[optB86b-vdW] anti-aligned van der Waals bilayer of SnSe₂ with an AbC bottom layer and a CbA top layer, out-of-plane pressure of 4 GPa, stacking labeled bottom to top, anions in uppercase (remark: not checked against measurements; sensitive to the choice of valence shells): energy (enthalpy) change on going from AbC AcB to this stacking = 382.41 meV per unit cell, d_int (distance between the layers' facing atomic planes) = 3.343 Å
[optB86b-vdW on r2SCAN geometries] cubic titanium(III) nitride in Fm3̄m, #225, diffusion of interstitial cobalt (remark: not checked against measurements): migration barrier in all three dimensions = 1.06 eV, highest saddle-point energy along the Co diffusion path relative to bulk Co = 6.93 eV
[DD-r2SCAN] zinc-blende Si₀.₅Ge₀.₅ in F4̄3m, #216, carbon at an interstitial site, ordered alloy, lowest-energy configuration for each charge state (remark: not checked against measurements): ΔV_rel (q = +1, EF = EV) = 11.0 Å3, relaxation volume in charge state +1 with the Fermi level at the conduction band minimum = 8.4 Å3, minimum dE_f/dε over defect orientations for biaxial tensile strain in the (001) plane, q = +1, EF at the VBM = -155 meV/%, (dE_f/dε_∥)_max over orientations, (001) biaxial strain, tension positive, q = +1, EF = E_VBM = 76 meV/%, strain sensitivity of the defect formation energy under [110] uniaxial tensile stress, signed minimum over orientations (q = +1, Fermi level at VBM) = -75 meV/%, maximum strain derivative of the defect formation energy over orientations, uniaxial tension along [110], charge state +1, Fermi level at the VBM = 95 meV/%
[HSE06 on r2SCAN+rVV10 geometries] antipolar orthorhombic (Pbca) HfO2 with Gd on 12.5% of the cation sites, Ti on 6.25% of the cation sites and compensating vacancies on 3.12% of the O sites, stress-free, one quasi-random Hf26Gd4Ti2O62 cell (remark: not checked against measurements; the polar phase is strongly distorted): energy above the polar orthorhombic phase (Pca2_1) = -9.8 meV per formula unit
[scalar-relativistic r2SCAN] sulfur–tin neutral-atom pair in isolation, putative electronic ground state: highest occupied molecular orbital (HOMO) energy at r = 2 Å = -6.52 eV
[transition-state theory on optB88-vdW//r2SCAN+rVV10] a-SiO₂ with a surface OH coverage of 4.1 per nm², tetrakis(tert-butoxo)hafnium adsorbed on a full inhibitor layer of (dimethylamino)trimethylsilane (bound by SiMe3(NMe2) + H* → SiC3H9* + C2H7N; 2.8 per nm²), less one molecule per cell,, lateral cell area 1.45 nm², under 10 Pa of gas (remark: not checked against measurements; one patch of a glass that a learned potential made; the slab has a lower form; with estimated vibrations): log10 of the equilibrium fractional coverage of the molecular (non-dissociated) precursor state at 250 °C, ignoring its reactions = -4.6
[harmonic transition-state theory on r2SCAN+rVV10//rev-vdW-DF2] the reaction SiI2OC(CH3)(CHC(CH3)(O))* → SiIOC(CH3)(CHC(CH3)(O))* + I* on Si-terminated NiSi2(111) (remark: the same calculation in rev-vdW-DF2 missed its lab check on barriers): log10(kf/s⁻¹) at 200 °C = 6.5, log10(kf/s⁻¹) at 300 °C = 7.6, log10(kf/s⁻¹) at 400 °C = 8.4, log₁₀(k_−1/s⁻¹), reverse step, per site with θ = 1 for each reacting adsorbate, T = 300 °C = 4.9
[r2SCAN+rVV10] polar orthorhombic (Pca21) HfO2 with Ce on 6.25% of the cation sites, (001) film at -2% biaxial strain, one quasi-random Hf30Ce2O64 cell, single domain, axis 1 the long one and 3 along the polarization as counted from fluorite (remark: not checked against measurements): effective thin-film piezoelectric coefficient d33,f (substrate-clamped, along the surface normal) = -2.15 pm/V
[r2SCAN-D4//ωB97X-D3(BJ)] gas-phase ion-pair formation e⁻ + Si(nBu)Cl3 → Si(nBu)Cl2⁺ + Cl⁻ + e⁻ (remark: not checked against measurements): reaction threshold energy from thermochemistry at 0 K = 7.91 eV
[LAK on r2SCAN geometries] amorphous phase of In-Ga-Zn-O with 3:1:1 cation stoichiometry, In atom (bonded to 6 O; 3.69 Å from the defect) at an O vacancy holding two H (charge 0; as two H on metals; the missing O was bonded to 2 In and 2 Zn; nearest metals Zn at 1.9 Å, In at 2.2 Å, Zn at 2.5 Å, In at 2.5 Å and Zn at 3.0 Å) (remark: such values missed their lab check, which had only other elements; a learned potential made the glass): ¹¹⁵In quadrupolar coupling constant C_Q = -129 MHz
[ωB97M-V//ωB97X-D3(BJ)] gas-phase fragmentation [InH₃(NH₃)]⁻ (weakly associated fragments) → [InH₃]⁻ + NH₃ (remark: not checked against measurements): dissociation energy at 0 K = 0.21 eV
[RPBE on rescaled r2SCAN geometries] cubic scandium trialuminide in Pm3̄m, #221, V_Sc–He complex, He coordination: 12 Al, includes vacancy creation, reference states: gaseous He, pure element for removed Sc (remark: not checked against measurements): dissolution energy neglecting zero-point vibrations = 3.02 eV, solution energy including r2SCAN zero-point energy = 3.09 eV